monoclinic Zn₂In₂F₇ (C2/m) by r2SCAN meta-GGA -> volume-specific absorption cross-section σ_abs/V of a small sphere in H₂O (400–700 nm) 3.6 μm²/μm³, volume-specific absorption cross-section σ_abs/V of a small sphere in H₂O (700–1350 nm) 15 μm²/μm³
rhombohedral Sc₂BiSe (R3̄m) by r2SCAN meta-GGA -> volume-specific absorption cross-section σ_abs/V of a small sphere in H₂O (400–700 nm) 15 μm²/μm³, volume-specific absorption cross-section σ_abs/V of a small sphere in H₂O (700–1350 nm) 8.8 μm²/μm³
Y2AgIn2 (Amm2) by r2SCAN meta-GGA -> volume-specific absorption cross-section σ_abs/V of a small sphere in H₂O (400–700 nm) 16 μm²/μm³, volume-specific absorption cross-section σ_abs/V of a small sphere in H₂O (700–1350 nm) 7.5 μm²/μm³
SrCu4Si (Cmmm) by r2SCAN meta-GGA -> volume-specific absorption cross-section σ_abs/V of a small sphere in H₂O (400–700 nm) 28 μm²/μm³, volume-specific absorption cross-section σ_abs/V of a small sphere in H₂O (700–1350 nm) 4.2 μm²/μm³